Simulation summary

3C-SiC (space group F-43m), (110) surface, 15.4 Å film, hydrogen-capped by r2SCAN -> E_vac − E_CBM 3.23 eV
(11-20)-oriented AlGa2P3 surface (space group P3m1), 3.8 Å film by WC -> E_vac − E_CBM 3.65 eV
anatase TiO2 (space group I41/amd), (110) surface, 12.0 Å film by RPBE -> E_vac − E_CBM 4.31 eV; vs measured: TiO2 (anatase, I41/amd): electron affinity 3.9 eV
(110)-oriented chalcopyrite InLiTe2 surface (space group I-42d), 6.9 Å film by PBE -> E_vac − E_CBM 3.82 eV
ZrTiN2Cl2 (space group Pmm2), sheet, 1 layer by PBE (remark: doubtful) -> E_vac − E_CBM 5.42 eV
β-GaSe (space group P63/mmc), sheet, 3 layers by LDA -> E_vac − E_CBM 4.17 eV; vs measured: GaSe (phase not stated): electron affinity 3.35 eV
Bi2Se3, sheet by PBE -> E_vac − E_CBM 5.12 eV
BiSbTe3 (space group Cm), freestanding sheet, 2 layers by r²SCAN+D3(BJ) (remark: doubtful) -> E_vac − E_CBM 3.89 eV
MoWS4 (space group Pm), freestanding sheet, 2 layers by HSE06@PBE (remark: doubtful) -> E_vac − E_CBM 3.78 eV
Pt2SSe3 (space group Cm), freestanding sheet, 1 layer by LDA (remark: doubtful) -> E_vac − E_CBM 4.81 eV
(110)-oriented InP surface, 12.5 Å film by HSE06@PBE -> E_vac − E_CBM 3.81 eV; vs measured: electron affinity 4.38 eV (single crystal, (110) face, photoelectric threshold minus gap)
PbZnCl6, freestanding sheet by HSE06@PBE -> E_vac − E_CBM 6.00 eV